- trigonal lithium calcium chromium fluoride LiCaCrF6 in P-31c, ion: Ca, by: vacancy: the learned potential PET-OMat (on structures that it relaxed and DFT didn't) vacancy-mediated Ca migration barrier (MLIP) 1.46 eV, ML-potential V_Ca diffusion barrier E_mig for transport in all three directions 1.82 eV